Calculations on an ordered CoGe0.5Si0.5(001) slab (P21) (9.1 Å film) with rev-vdW-DF2 (remark: doubtful: it includes the strain energy of another functional's geometry) yield an E_surf of 2.12 J/m^2.

Calculations on a B8CrMn(100) slab (C2/m) (8.1 Å film) with PBEsol (remark: doubtful: it includes the strain energy of another functional's geometry) yield an E_surf of 4.18 J/m^2.